First-principles data

palladium bismuth arsenide (PdBiAs) [P213] was studied in r²SCAN+rVV10, where its calculated energy band gap equals 0.00 eV. monoclinic CoSb2 was studied in r2SCAN meta-GGA, where its calculated energy band gap equals 0.00 eV. In experiments on it, the band gap is 0.17 eV (thermal gap).